Calculated properties

At the r2SCAN+D3(BJ) level, C12H24N2S2 (space group P-1) shows a calculated energy gap of 2.1 eV.
According to r2SCAN+D4, SeO2 (space group Pmc21) has a calculated energy gap of 4.1 eV.
According to DFT (r2SCAN), Pt4In3Sn (space group I4/mmm) has a calculated energy gap of 0.0 eV.
According to mBEEF, Mg<sub>4</sub>Sn<sub>3</sub>GeAs<sub>8</sub> (space group #1) (-1% uniaxial strain parallel to [001]) has a calculated energy gap of 1.2 eV.